Relaxed structures from a DFT study of interstitial B in GaAl3P4 (P-43m)

They can include metastable forms and reference structures, such as a clean host or a free molecule. Learned potentials proposed many of the starting structures, and made any amorphous part.

A periodic cell (Al18BGa6P24, charge +3), relaxed in r2SCAN with forces of up to 0.17 eV/Å left:
49
Lattice="-5.4726 -5.4726 5.4726 -5.4726 5.4726 5.4726 -5.4726 0 -10.9453" pbc="T T T"
P -6.888 1.339 -6.88
Ga -5.422 0.041 -5.571
Al -8.141 -2.672 -5.539
Al -8.261 2.683 -5.52
P -6.764 -1.316 -4.22
P -9.601 1.328 -4.139
P -4.112 1.345 -4.112
P -9.461 -3.981 -3.961
Al -5.441 -2.677 -2.851
Al -8.138 0.011 -2.857
Al -11.158 -2.727 -2.795
Al -10.948 2.692 -2.777
Al -2.768 -0.026 -2.745
Al -5.493 2.682 -2.748
B -8.624 -3.123 -2.39
P -7.041 -3.977 -1.553
P -9.474 -1.541 -1.527
P -4.124 -1.395 -1.387
P -12.337 1.332 -1.42
P -6.856 1.325 -1.392
P -9.595 4.045 -1.404
Al -8.222 2.693 -0.052
Ga -5.475 -0.014 -0.026
Al -8.198 -2.728 0.148
Ga -11.066 0.057 0.058
P -12.306 -1.466 1.296
P -9.576 1.325 1.327
P -4.13 1.355 1.343
P -6.904 4.071 1.349
P -6.822 -1.348 1.385
Al -5.488 -2.75 2.73
Al -13.684 -0.193 2.681
Al -8.216 -0.004 2.728
Al -2.784 -0.018 2.705
Al -5.505 2.703 2.704
P -9.613 -1.384 4.046
P -6.879 -4.096 4.084
P -4.12 -1.395 4.083
P -6.859 1.356 4.079
P -4.121 4.089 4.073
Ga -5.673 5.295 5.319
Ga -5.488 -0.013 5.421
Al -8.229 2.706 5.427
Al -8.262 -2.752 5.457
Ga -10.847 -0.173 5.597
P -6.907 -1.338 6.767
P -9.616 1.377 6.811
P -6.885 4.058 6.854
Al -8.255 -0.012 8.17

A periodic cell (Al18BGa6P24, charge +1), relaxed in r2SCAN with forces of up to 0.30 eV/Å left:
49
Lattice="-5.4726 -5.4726 5.4726 -5.4726 5.4726 5.4726 -5.4726 0 -10.9453" pbc="T T T"
Al -8.231 0.043 -8.169
P -6.749 1.289 -6.79
Al -8.31 -2.746 -5.447
Ga -5.435 -0.074 -5.397
Al -8.059 2.614 -5.4
P -9.817 -4.113 -4.121
P -6.914 -1.39 -4.072
P -9.603 1.422 -4.089
P -4.114 1.367 -4.023
Al -10.964 2.85 -2.752
Al -10.98 -2.672 -2.672
Al -5.524 -2.749 -2.732
Al -8.242 0.029 -2.706
Al -5.508 2.763 -2.701
Al -2.731 0.025 -2.618
P -14.461 -1.95 -1.951
P -6.927 -4.078 -1.374
P -4.141 -1.4 -1.381
P -12.347 1.439 -1.377
P -9.596 -1.334 -1.328
P -6.856 1.367 -1.335
P -9.559 4.089 -1.331
Al -8.26 -2.731 0.047
Ga -5.513 -0.082 -0.016
Ga -10.957 0.051 -0.001
Al -8.198 2.744 0.041
P -1.325 -1.123 1.325
P -4.137 1.289 1.297
P -6.881 -1.399 1.436
P -12.346 -1.311 1.38
P -9.595 1.392 1.388
P -6.846 4.165 1.413
Al -5.541 2.61 2.595
Al -13.791 0.026 2.724
Al -5.507 -2.747 2.838
Al -8.239 0.026 2.763
P -9.626 -1.316 4.126
P -4.099 -1.346 4.097
P -6.863 1.418 4.131
P -6.839 -4.106 4.353
Ga -5.427 0.051 5.425
Al -8.286 -2.658 5.511
Ga -10.985 0.062 5.471
Al -8.197 2.843 5.498
B -5.872 -5.05 5.852
P -6.765 -1.32 6.765
P -9.592 1.433 6.865
Al -8.074 0.092 8.061
Ga -10.22 -0.692 10.191

A periodic cell (Al18BGa6P24, charge -1), relaxed in r2SCAN with forces of up to 0.21 eV/Å left:
49
Lattice="-5.4726 -5.4726 5.4726 -5.4726 5.4726 5.4726 -5.4726 0 -10.9453" pbc="T T T"
P -6.863 1.324 -6.863
P -9.549 4.153 -6.55
Al -8.286 -2.845 -5.493
Ga -5.54 -0.068 -5.528
Al -8.156 2.666 -5.42
B -10.523 5.09 -5.016
P -9.67 -4.305 -4.176
P -4.212 1.357 -4.201
P -6.899 -1.449 -4.141
P -9.567 1.305 -4.097
P -12.024 4.133 -4.047
Al -2.852 0.007 -2.862
Al -10.977 -2.834 -2.8
Al -8.214 -0.062 -2.751
Al -5.508 -2.757 -2.745
Al -13.742 0.001 -2.668
Al -10.892 2.644 -2.663
Al -5.475 2.731 -2.741
P -6.879 -4.098 -1.38
P -9.61 -1.431 -1.426
P -4.165 -1.353 -1.396
P -6.864 1.361 -1.416
P -12.31 1.316 -1.342
P -9.561 4.068 -1.346
Al -8.244 -2.745 -0.025
Ga -10.942 -0.056 -0.002
Ga -5.49 0.054 -0.021
Al -8.18 2.721 -0.003
P -6.863 -1.327 1.29
P -6.821 4.128 1.319
P -12.306 -1.386 1.392
P -9.576 1.358 1.359
P -4.135 1.416 1.411
Al -5.464 -2.672 2.629
Al -13.707 -0.018 2.73
Al -8.211 -0.019 2.729
Al -2.691 -0.013 2.665
Al -5.531 2.872 2.888
P -7.152 -3.769 3.782
P -4.077 -1.395 4.054
P -9.633 -1.325 4.1
P -6.833 1.321 4.102
Ga -6.504 5.048 4.464
Al -8.046 2.891 5.385
Al -8.298 -2.675 5.484
Ga -5.478 -0.054 5.466
Ga -10.943 0.066 5.458
P -9.51 1.43 6.807
P -6.892 -1.386 6.876

A periodic cell (Al18BGa6P24, atomic moments summing to 0.4 μB), relaxed in r2SCAN with forces of up to 0.29 eV/Å left:
49
Lattice="-5.4726 -5.4726 5.4726 -5.4726 5.4726 5.4726 -5.4726 0 -10.9453" pbc="T T T"
P -6.793 -1.085 -9.583
Al -8.231 0.066 -8.143
P -9.571 -1.342 -6.835
P -6.752 1.319 -6.767
Ga -10.911 0.033 -5.497
Al -8.299 -2.751 -5.447
Ga -5.424 -0.054 -5.401
Al -8.089 2.67 -5.401
B -11.293 -5.041 -5.085
P -9.789 -4.141 -4.153
P -6.895 -1.389 -4.074
P -12.253 -1.307 -4.141
P -9.595 1.425 -4.086
P -4.08 1.357 -4.012
Al -13.582 0.084 -2.818
Al -10.96 2.859 -2.759
Al -10.966 -2.702 -2.699
Al -5.497 -2.744 -2.736
Al -8.237 0.024 -2.713
Al -5.485 2.756 -2.703
Al -2.655 0.013 -2.598
P -14.482 -1.862 -1.857
P -6.915 -4.068 -1.386
P -4.105 -1.4 -1.386
P -12.33 1.454 -1.374
P -9.591 -1.346 -1.338
P -6.842 1.354 -1.345
P -9.552 4.097 -1.34
Al -8.249 -2.731 0.045
Ga -5.48 -0.081 -0.018
Ga -10.952 0.049 -0.012
Al -8.185 2.746 0.017
P -4.137 1.292 1.309
P -6.864 -1.397 1.427
P -12.32 -1.313 1.392
P -9.577 1.39 1.374
P -6.825 4.152 1.378
Al -5.502 2.633 2.629
Al -13.776 0.029 2.709
Al -5.496 -2.749 2.843
Al -8.229 0.013 2.76
P -9.62 -1.314 4.127
P -6.854 1.388 4.126
P -6.827 -4.065 4.391
Ga -5.377 4.536 4.474
Al -8.286 -2.639 5.54
Ga -10.971 0.074 5.465
Al -8.144 2.857 5.499
P -9.572 1.439 6.867

A periodic cell (Al18BGa6P24, charge +2, atomic moments summing to 0.5 μB), relaxed in r2SCAN with forces of up to 0.11 eV/Å left:
49
Lattice="-5.4726 -5.4726 5.4726 -5.4726 5.4726 5.4726 -5.4726 0 -10.9453" pbc="T T T"
P -6.882 1.34 -6.879
Ga -5.43 0.033 -5.555
Al -8.145 -2.705 -5.54
Al -8.263 2.694 -5.524
P -6.784 -1.334 -4.207
P -9.606 1.341 -4.142
P -4.103 1.343 -4.106
P -9.477 -4.011 -4.007
Al -8.147 0.019 -2.851
Al -11.132 -2.73 -2.799
Al -10.965 2.69 -2.767
Al -2.751 -0.025 -2.72
Al -5.482 2.694 -2.745
B -8.585 -3.134 -2.42
P -6.989 -4.013 -1.529
P -9.459 -1.521 -1.541
P -4.13 -1.399 -1.388
P -12.329 1.305 -1.42
P -6.855 1.338 -1.392
P -9.599 4.05 -1.403
Ga -10.987 -0.047 -0.03
Ga -5.475 -0.009 -0.027
Al -8.233 2.691 -0.039
Al -8.197 -2.733 0.124
P -12.296 -1.469 1.29
P -9.587 1.3 1.308
P -6.82 -1.35 1.385
P -4.136 1.366 1.351
P -6.916 4.073 1.353
Al -10.919 2.765 2.622
Al -5.491 -2.765 2.735
Al -13.676 -0.189 2.674
Al -8.225 -0.007 2.728
Al -2.786 -0.02 2.707
Al -5.505 2.734 2.716
P -6.861 -4.109 4.119
P -9.632 -1.359 4.065
P -4.12 -1.399 4.084
P -6.861 1.362 4.077
P -4.136 4.113 4.098
Al -8.27 -2.741 5.448
Ga -5.487 -0.01 5.42
Al -8.238 2.707 5.439
Ga -10.99 -0.08 5.499
Ga -5.571 5.393 5.463
P -6.908 -1.335 6.766
P -9.648 1.358 6.788
P -6.89 4.057 6.856
Al -8.278 -0.01 8.162

A periodic cell (Al18BGa6P24, charge -3), relaxed in r2SCAN with forces of up to 0.24 eV/Å left:
49
Lattice="-5.4726 -5.4726 5.4726 -5.4726 5.4726 5.4726 -5.4726 0 -10.9453" pbc="T T T"
B -5.981 0.45 -9.906
P -6.728 -1.264 -9.29
Al -8.246 -0.006 -8.107
P -6.912 1.41 -6.749
Ga -5.563 -0.007 -5.463
Al -8.364 -2.872 -5.428
Al -8.26 2.805 -5.427
P -4.153 1.337 -4.155
P -12.248 -1.403 -4.089
P -6.946 -1.436 -4.118
P -9.615 1.383 -4.081
P -9.738 -4.226 -3.965
Al -2.703 -0.04 -2.822
Al -5.508 -2.734 -2.749
Al -8.234 0.005 -2.739
Al -10.947 -2.735 -2.634
Al -10.941 2.702 -2.603
P -4.122 -1.345 -1.458
P -6.854 -4.083 -1.365
P -6.844 1.41 -1.441
P -9.576 -1.327 -1.311
P -12.368 1.326 -1.333
P -9.576 4.086 -1.283
Ga -5.454 0.043 -0.104
Al -8.21 -2.73 0.021
Ga -10.968 0.019 0.047
Al -8.156 2.737 0.016
P -6.802 -1.289 1.263
P -4.049 1.288 1.321
P -6.739 4.119 1.287
P -12.33 -1.343 1.422
P -9.562 1.388 1.386
Al -5.377 -2.668 2.549
Al -10.87 -2.675 2.743
Al -5.378 2.723 2.656
Al -13.713 -0.003 2.805
Al -8.199 -0.04 2.753
P -7.094 -3.728 3.611
P -6.764 1.367 4.041
P -9.476 -1.414 4.127
P -4.137 -1.42 4.137
Ga -6.149 5.103 4.578
Al -7.874 3.065 5.292
Ga -10.806 0.036 5.372
Ga -5.49 -0.026 5.464
Al -7.409 -3.516 5.914
P -9.396 1.496 6.693
Al -8.197 -0.001 8.106
P -9.5 -1.382 9.461

A periodic cell (Al18BGa6P24, charge -2, atomic moments summing to 0.4 μB), relaxed in r2SCAN with forces of up to 0.23 eV/Å left:
49
Lattice="-5.4726 -5.4726 5.4726 -5.4726 5.4726 5.4726 -5.4726 0 -10.9453" pbc="T T T"
B -5.982 0.481 -9.89
P -6.747 -1.264 -9.367
Al -8.255 -0.027 -8.113
P -9.615 -1.432 -6.797
P -6.924 1.402 -6.766
Ga -5.575 -0.017 -5.482
Al -8.357 -2.873 -5.406
Al -8.255 2.79 -5.414
P -4.183 1.355 -4.184
P -12.239 -1.398 -4.094
P -6.931 -1.434 -4.107
P -9.614 1.38 -4.08
P -9.73 -4.215 -3.927
Al -2.758 -0.023 -2.897
Al -5.479 -2.729 -2.744
Al -8.232 0.004 -2.738
Al -10.947 -2.719 -2.619
Al -10.954 2.712 -2.634
P -6.833 -4.081 -1.363
P -4.067 -1.345 -1.439
P -6.836 1.403 -1.441
P -9.575 -1.318 -1.306
P -12.37 1.338 -1.333
P -9.584 4.081 -1.297
Ga -5.446 0.039 -0.108
Al -8.207 -2.727 0.009
Ga -10.966 0.026 0.047
Al -8.166 2.724 0.005
P -6.808 -1.284 1.263
P -4.062 1.276 1.332
P -6.759 4.117 1.286
P -12.334 -1.338 1.416
P -9.56 1.387 1.384
Al -5.4 -2.648 2.559
Al -5.404 2.706 2.634
Al -10.88 -2.669 2.742
Al -13.703 -0.005 2.816
Al -8.202 -0.025 2.753
P -7.082 -3.8 3.614
P -9.455 -1.433 4.123
P -6.78 1.39 4.062
Ga -5.893 5.328 4.581
Ga -10.814 0.005 5.356
Al -8.003 2.921 5.408
Ga -5.481 -0.014 5.462
Al -7.443 -3.491 5.922
P -9.444 1.455 6.736
Al -8.168 -0.007 8.115
P -9.492 -1.42 9.424

A periodic cell (Al18BGa6P24, charge +3), relaxed in r2SCAN with forces of up to 0.14 eV/Å left:
49
Lattice="-5.4726 -5.4726 5.4726 -5.4726 5.4726 5.4726 -5.4726 0 -10.9453" pbc="T T T"
P -6.659 1.502 -7.023
P -9.517 -1.381 -6.894
Ga -10.901 -0.088 -5.48
Ga -5.393 0.021 -5.516
Ga -10.936 -5.418 -5.421
Al -8.259 -2.745 -5.442
Al -8.26 2.583 -5.417
P -6.804 -1.376 -4.191
P -9.594 1.276 -4.08
P -12.279 4.073 -4.118
P -9.717 -3.958 -3.968
P -12.145 -1.566 -3.975
B -10.897 -2.796 -2.796
Al -8.185 -0.078 -2.78
Al -2.692 -0.023 -2.756
Al -5.436 2.677 -2.752
Al -10.933 2.713 -2.744
P -9.678 -1.576 -1.559
Al -12.215 -1.391 -1.415
P -4.065 -1.383 -1.41
P -12.332 1.271 -1.366
P -6.844 1.312 -1.408
P -9.55 4.066 -1.398
P -14.953 -1.363 -1.349
Al -8.206 -2.822 -0.047
Ga -5.451 -0.041 -0.043
Al -8.132 2.735 -0.035
Ga -10.776 0.063 0.092
P -12.317 -1.377 1.3
P -6.848 -1.402 1.29
P -4.103 1.332 1.342
P -9.54 -4.132 1.354
P -9.463 1.388 1.395
P -6.786 4.084 1.365
Al -5.463 -2.733 2.687
Al -8.142 -0.065 2.737
Al -13.738 0.04 2.714
Al -2.697 0.021 2.667
Al -10.927 2.748 2.706
Al -5.433 2.687 2.727
P -12.291 1.337 4.033
P -6.791 -4.113 4.08
P -9.531 -1.413 4.095
P -6.79 1.307 4.124
Ga -10.937 -0.048 5.407
Al -8.164 2.736 5.412
Al -8.187 -2.818 5.48
P -9.592 1.388 6.73
Al -8.291 0.048 8.045

A periodic cell (Al18BGa6P24, charge +2, atomic moments summing to 0.5 μB), relaxed in r2SCAN:
49
Lattice="-5.4726 -5.4726 5.4726 -5.4726 5.4726 5.4726 -5.4726 0 -10.9453" pbc="T T T"
P -6.836 -1.349 -9.56
P -6.882 1.332 -6.815
Al -8.201 -2.739 -5.571
Ga -5.458 0.01 -5.478
Al -8.231 2.735 -5.479
P -4.118 1.339 -4.064
P -9.602 1.382 -4.124
P -9.474 -4.008 -4
P -6.934 -1.46 -4.007
Al -10.953 2.736 -2.75
B -8.202 -2.774 -2.732
Al -11.056 -2.745 -2.727
Al -2.716 -0.001 -2.704
Al -8.211 0.105 -2.74
Al -5.47 2.736 -2.724
P -6.948 -4.008 -1.477
P -9.485 -1.461 -1.47
P -15.041 -1.348 -1.365
P -12.302 1.339 -1.407
P -6.821 1.38 -1.352
P -4.086 -1.36 -1.348
P -9.6 4.064 -1.342
Ga -10.959 0.01 -0.001
Ga -5.467 -0.002 0.009
Al -8.191 2.732 0.005
Al -8.223 -2.74 0.098
P -12.289 -1.407 1.337
P -9.543 1.33 1.342
P -6.832 -1.361 1.381
P -4.118 1.381 1.371
P -6.857 4.127 1.363
Al -5.476 -2.741 2.736
Al -13.684 -0.113 2.732
Al -8.186 0.001 2.75
Al -2.764 0.001 2.722
Al -10.837 2.73 2.727
Al -5.476 2.757 2.736
P -6.832 -4.084 4.128
P -9.585 -1.351 4.088
P -4.119 -1.363 4.089
P -6.832 1.381 4.1
Al -8.233 -2.732 5.476
Ga -10.917 -0.024 5.496
Ga -5.482 -0.002 5.461
Al -8.187 2.741 5.471
Ga -5.498 5.452 5.453
P -6.862 -1.359 6.822
P -9.589 1.389 6.821
Al -8.233 -0.003 8.18

A periodic cell (Al18BGa6P24, charge +1), relaxed in r2SCAN with forces of up to 0.21 eV/Å left:
49
Lattice="-5.4726 -5.4726 5.4726 -5.4726 5.4726 5.4726 -5.4726 0 -10.9453" pbc="T T T"
P -6.8 1.312 -6.936
P -9.633 -1.404 -6.781
Al -8.065 -2.69 -5.546
Ga -5.441 -0.006 -5.544
Al -8.041 2.678 -5.474
P -9.319 -4.193 -4.211
P -9.531 1.385 -4.16
P -6.789 -1.337 -4.131
Al -10.892 -2.831 -2.858
Al -13.561 0.028 -2.761
Al -8.187 0.008 -2.773
Al -2.896 -0.018 -2.8
Al -10.867 2.771 -2.794
Al -5.448 2.724 -2.725
P -9.551 -1.415 -1.466
P -12.203 1.394 -1.425
P -6.846 1.373 -1.372
P -9.515 4.12 -1.411
P -6.821 -4.075 -1.341
P -4.165 -1.368 -1.336
P -14.84 -1.305 -1.268
Ga -10.879 -0.023 -0.059
Al -8.214 -2.719 -0.017
B -15.356 0 -0.007
Ga -5.524 0.024 0.042
Ga -0.896 0.019 -0.007
Al -8.202 2.732 0.002
P -9.623 -4.083 1.298
P -12.213 -1.385 1.343
P -6.874 -1.366 1.398
P -9.569 1.365 1.352
P -6.891 4.113 1.421
P -1.641 -1.503 1.5
P -4.19 1.434 1.453
Al -10.948 2.732 2.722
Al -5.521 -2.748 2.771
Al -13.521 -0.043 2.756
Al -8.222 0.025 2.759
Al -2.881 0.01 2.806
Al -5.514 2.835 2.865
P -7.185 -3.954 3.991
P -9.65 -1.299 4.117
P -6.877 1.395 4.161
Al -8.37 -2.637 5.525
Ga -11.015 -0.002 5.52
Ga -5.491 0.013 5.491
Al -8.369 2.649 5.496
P -6.825 -1.405 6.817
P -9.648 1.292 6.924

A periodic cell (Al18BGa6P24, atomic moments summing to 0.5 μB), relaxed in r2SCAN with forces of up to 0.33 eV/Å left:
49
Lattice="-5.4726 -5.4726 5.4726 -5.4726 5.4726 5.4726 -5.4726 0 -10.9453" pbc="T T T"
P -6.871 1.318 -6.875
P -9.556 4.123 -6.571
Al -8.28 -2.851 -5.487
Ga -5.554 -0.078 -5.538
Ga -10.942 -0.043 -5.471
Al -8.14 2.657 -5.414
B -10.531 5.036 -5.032
P -9.694 -4.332 -4.199
P -4.253 1.391 -4.236
P -6.89 -1.453 -4.125
P -9.556 1.307 -4.094
P -12.047 4.098 -4.056
Al -2.911 0.068 -2.918
Al -10.979 -2.84 -2.799
Al -8.204 -0.054 -2.744
Al -13.723 -0.013 -2.663
Al -10.873 2.638 -2.652
P -6.871 -4.085 -1.377
P -9.609 -1.423 -1.436
P -4.103 -1.333 -1.38
P -6.857 1.375 -1.404
P -12.308 1.32 -1.342
P -9.544 4.071 -1.337
Al -8.244 -2.728 -0.034
Ga -10.937 -0.052 -0.006
Ga -5.488 0.056 -0.027
Al -8.171 2.726 0.026
P -6.86 -1.318 1.289
P -12.307 -1.373 1.388
P -9.57 1.356 1.359
P -4.118 1.395 1.398
P -6.814 4.148 1.38
Al -5.464 -2.66 2.626
Al -10.956 -2.723 2.737
Al -13.697 -0.016 2.736
Al -8.208 -0.006 2.73
Al -2.695 -0.032 2.675
Al -10.947 2.718 2.734
Al -5.473 2.804 2.85
P -7.188 -3.741 3.753
P -4.083 -1.402 4.067
P -9.635 -1.312 4.104
P -6.825 1.336 4.111
Ga -6.546 5.103 4.421
Al -8.308 -2.66 5.489
Ga -10.952 0.066 5.463
Al -8.089 2.812 5.453
P -9.526 1.408 6.834
P -6.883 -1.39 6.871

A periodic cell (Al18BGa6P24, atomic moments summing to 0.4 μB), relaxed in r2SCAN with forces of up to 0.22 eV/Å left:
49
Lattice="-5.4726 -5.4726 5.4726 -5.4726 5.4726 5.4726 -5.4726 0 -10.9453" pbc="T T T"
Al -8.057 -0.041 -8.147
P -6.811 1.368 -6.767
Al -8.238 -2.762 -5.485
Al -8.22 2.742 -5.458
Ga -5.529 -0.034 -5.395
P -9.59 -4.115 -4.097
P -6.929 -1.387 -4.067
P -12.241 -1.304 -4.129
P -9.61 1.378 -4.143
P -12.265 4.081 -4.138
P -4.182 1.277 -4.005
Al -8.361 -0.046 -2.754
Al -2.643 -0.027 -2.781
Al -10.986 -2.756 -2.742
Al -5.566 -2.706 -2.653
Al -10.95 2.714 -2.723
Al -5.57 2.599 -2.6
P -3.906 -1.472 -1.426
P -12.336 1.342 -1.358
P -6.908 -4.119 -1.317
P -9.676 -1.408 -1.341
P -7.123 1.249 -1.265
P -9.651 4.122 -1.336
Al -8.383 -2.838 0.024
Ga -11.005 -0.03 0.063
Ga -4.68 0.093 0.092
Al -8.34 2.742 0.053
B -6.621 0.111 0.173
P -7.083 -1.364 1.27
P -6.816 4.052 1.323
P -9.696 1.391 1.44
P -12.348 -1.43 1.457
P -3.711 1.552 1.515
Al -5.481 -2.657 2.588
Al -8.315 -0.017 2.729
Al -5.44 2.697 2.683
Al -13.721 -0.019 2.771
P -6.781 -4.063 4.019
P -4.08 -1.38 4.037
P -6.797 1.286 4.012
P -9.623 -1.425 4.122
Al -8.059 -2.636 5.404
Ga -5.418 0.003 5.409
Al -8.087 2.643 5.438
Ga -10.952 -0.017 5.462
P -9.56 1.374 6.788
Al -8.212 0.003 8.178
P -9.564 -1.378 9.547
Ga -10.912 0.012 10.901

A periodic cell (Al18BGa6P24, charge -1), relaxed in r2SCAN with forces of up to 0.29 eV/Å left:
49
Lattice="-5.4726 -5.4726 5.4726 -5.4726 5.4726 5.4726 -5.4726 0 -10.9453" pbc="T T T"
P -6.754 1.295 -6.967
Al -8.069 -2.755 -5.595
Ga -5.442 -0.025 -5.533
Al -8.058 2.673 -5.549
Ga -10.989 0.006 -5.423
P -9.341 -4.17 -4.23
P -9.517 1.395 -4.201
P -12.328 -1.391 -4.075
P -6.828 -1.345 -4.146
Al -10.484 3.437 -3.429
Al -10.845 -2.832 -2.883
Al -5.502 -2.729 -2.762
Al -8.219 0.016 -2.788
Al -2.853 0.001 -2.76
Al -13.593 0.048 -2.655
P -12.144 1.492 -1.542
P -9.561 -1.401 -1.449
P -6.863 1.379 -1.379
P -9.497 4.15 -1.391
P -6.817 -4.085 -1.344
P -4.187 -1.357 -1.349
P -14.897 -1.275 -1.2
Ga -10.985 0.023 -0.119
Al -8.217 -2.727 -0.025
Ga -5.535 0.038 0.048
Al -8.24 2.722 -0.002
Ga -0.777 -0.088 0.096
B -15.293 -0.491 0.586
P -9.609 -4.089 1.326
P -12.23 -1.397 1.327
P -9.604 1.353 1.348
P -6.881 -1.37 1.402
P -6.913 4.081 1.431
P -1.822 -1.574 1.511
P -4.2 1.45 1.459
Al -10.931 -2.735 2.734
Al -13.581 -0.012 2.699
Al -5.503 -2.751 2.772
Al -8.248 0.019 2.752
Al -2.892 0.018 2.812
Al -5.496 2.858 2.909
P -7.061 -4.019 4.064
P -9.641 -1.329 4.131
P -4.177 -1.384 4.171
P -6.897 1.382 4.152
Al -8.32 -2.667 5.53
Ga -11.04 -0.026 5.528
Al -8.436 2.609 5.468
P -9.677 1.255 6.916

A periodic cell (Al18BGa6P24, charge -1), relaxed in r2SCAN with forces of up to 0.15 eV/Å left:
49
Lattice="-5.4726 -5.4726 5.4726 -5.4726 5.4726 5.4726 -5.4726 0 -10.9453" pbc="T T T"
P -6.917 1.341 -6.862
Al -8.211 -2.842 -5.56
Ga -10.906 -0.06 -5.491
Ga -5.566 0.009 -5.482
Al -8.219 2.697 -5.449
P -6.829 -1.538 -4.22
P -9.578 -4.16 -4.135
P -9.521 1.236 -4.087
P -4.165 1.326 -4.063
P -12.295 4.036 -4.115
Al -10.993 -2.826 -2.77
Al -8.157 -0.291 -2.751
Al -10.874 2.685 -2.765
Al -2.764 -0.028 -2.69
P -7.367 2.196 -1.852
P -12.301 1.325 -1.476
P -9.643 -1.513 -1.389
P -4.046 -1.506 -1.377
B -6.793 0.513 -1.399
P -9.675 4.179 -1.356
Ga -10.923 0.012 -0.112
Al -8.242 -2.804 0.009
Ga -5.487 -0.173 -0.031
Al -8.277 2.943 0.09
P -12.281 -1.297 1.243
P -9.528 1.341 1.308
P -4.131 1.283 1.337
P -6.849 -1.496 1.405
P -6.811 4.136 1.439
Al -5.476 -2.83 2.744
Al -10.894 -2.57 2.663
Al -2.755 -0.061 2.701
Al -13.675 -0.05 2.719
Al -8.169 -0.034 2.699
Al -10.926 2.664 2.704
Al -5.454 2.67 2.726
P -6.849 -4.162 4.129
P -9.526 -1.356 4.111
P -4.105 -1.445 4.062
P -12.324 1.329 4.093
P -6.8 1.29 4.085
P -4.102 4.047 4.092
Al -8.228 -2.804 5.471
Ga -10.944 -0.025 5.461
Al -8.159 2.644 5.462
Ga -5.475 5.403 5.463
P -6.845 -1.433 6.798
P -9.559 1.311 6.832
Al -8.198 -0.08 8.173

A periodic cell (Al18BGa6P24, charge -1, atomic moments summing to 0.8 μB), relaxed in r2SCAN with forces of up to 0.18 eV/Å left:
49
Lattice="-5.4726 -5.4726 5.4726 -5.4726 5.4726 5.4726 -5.4726 0 -10.9453" pbc="T T T"
P -6.913 1.374 -6.873
Al -8.196 -2.802 -5.517
Ga -10.91 -0.069 -5.501
Ga -5.579 0.044 -5.481
Al -8.243 2.721 -5.483
P -6.835 -1.457 -4.151
P -9.584 -4.144 -4.137
P -9.553 1.278 -4.109
P -4.159 1.336 -4.085
Al -10.967 -2.785 -2.768
Al -10.911 2.71 -2.766
Al -8.135 -0.116 -2.708
Al -2.777 -0.043 -2.706
P -7.329 2.083 -1.768
P -12.314 1.351 -1.459
P -3.985 -1.568 -1.376
P -9.592 -1.444 -1.398
B -6.562 0.501 -1.354
P -9.701 4.212 -1.37
Ga -10.938 0.015 -0.114
Al -8.231 -2.792 0.006
Ga -5.401 -0.297 0.012
Al -8.37 2.922 0.071
P -12.305 -1.293 1.23
P -9.558 1.32 1.318
P -4.13 1.268 1.326
P -6.833 -1.535 1.434
P -6.846 4.111 1.392
Al -10.943 -2.62 2.629
Al -8.18 -0.063 2.69
Al -2.749 -0.051 2.706
Al -13.686 -0.029 2.707
Al -10.924 2.673 2.714
Al -5.482 2.656 2.693
Al -5.469 -2.855 2.77
P -6.86 -4.182 4.125
P -9.563 -1.389 4.085
P -4.088 -1.446 4.071
P -12.328 1.337 4.084
P -6.797 1.26 4.07
P -4.135 4.051 4.063
Ga -10.956 -0.034 5.443
Al -8.239 -2.81 5.456
Al -8.133 2.596 5.466
Ga -5.484 5.405 5.464
P -6.855 -1.428 6.798
P -9.57 1.295 6.831
P -6.837 4.038 6.824
Al -8.206 -0.071 8.18

A periodic cell (Al18BGa6P24, charge -1), relaxed in r2SCAN with forces of up to 0.26 eV/Å left:
49
Lattice="-5.4726 -5.4726 5.4726 -5.4726 5.4726 5.4726 -5.4726 0 -10.9453" pbc="T T T"
Al -8.025 -0.041 -8.13
P -6.792 1.386 -6.746
Al -8.218 -2.745 -5.476
Ga -10.87 0.022 -5.506
Al -8.247 2.801 -5.499
Ga -5.489 0.012 -5.379
P -9.575 -4.106 -4.103
P -6.899 -1.364 -4.063
P -12.227 -1.291 -4.11
P -9.564 1.393 -4.116
P -12.256 4.089 -4.148
P -4.129 1.324 -3.987
Al -2.633 -0.03 -2.753
Al -10.972 -2.757 -2.741
Al -5.564 -2.727 -2.673
Al -8.314 -0.029 -2.714
Al -10.958 2.716 -2.738
Al -5.57 2.612 -2.587
P -3.95 -1.475 -1.425
P -12.331 1.351 -1.354
P -9.676 4.144 -1.358
P -6.901 -4.115 -1.312
P -9.654 -1.401 -1.337
P -7.073 1.268 -1.224
Ga -16.31 -0.031 -0.091
Al -8.314 -2.771 0.039
Al -8.362 2.764 0.01
Ga -11.005 -0.027 0.063
Ga -4.682 0.096 0.088
B -6.595 0.49 0.527
P -7.006 -1.286 1.284
P -6.865 4.061 1.301
P -9.691 1.385 1.43
P -12.345 -1.424 1.461
P -3.646 1.551 1.545
Al -5.934 1.985 2.001
Al -5.47 -2.646 2.606
Al -13.718 -0.009 2.769
Al -8.328 -0.045 2.755
P -6.765 -4.056 4.034
P -4.144 4.017 3.998
P -4.066 -1.367 4.055
P -6.843 1.249 4.063
P -9.636 -1.437 4.15
Al -8.042 -2.636 5.425
Al -8.098 2.655 5.445
Ga -10.955 -0.018 5.487
P -9.554 1.374 6.808
Al -8.241 -0.034 8.236
